Calculated properties

formula	symmetry	system	functional	remark	CBM effective mass [m_0]
O7 Pb3 Zr2	No. 139	at 3 GPa	DFT (PBEsol)	-	0.40
Cu2 Ga1 In1 O4	No. 164	-	DFT (PBEsol)	-	0.45
ZrSiC2	P3m1	-	DFT (PBE)	-	0.51
Ag4V2O7	P-3m1	-	DFT (r2SCAN)	-	0.49
F2 Hf1 N2 Ti1	No. 115	-	DFT (PBE)	doubtful	2.93
Al1 Ga2 N3	No. 71	uniaxial ε_[001] = +1%, ε_⊥ = 0	DFT (r2SCAN)	-	0.30
O4 Si1 Ti1	No. 3	uniaxial strain ε = -1.2% along [010]	SCAN	-	1.83
HfZrO4	P-4m2	at 6 GPa	DFT (PBE)	-	0.85
As1 K1 O4 Tl2	No. 121	-	DFT (PBEsol)	-	0.51
Cu2 In1 O4 Sc1	No. 10	-	DFT (LDA)	-	0.67
C1 O4 Sn1	No. 4	-	DFT (r2SCAN)	-	0.49
Bi2 Ca1 Mg2	No. 164	-	TPSS	-	0.05